Simulation summary

Within rev-vdW-DF2, adsorbed Mo(CH<sub>2</sub>CHCHCH<sub>2</sub>)<sub>2</sub>(CH<sub>2</sub>CHCHCH) on Mo(110) is found to have a longest Mo-H bond length in the adsorbate of 2.06 angstrom.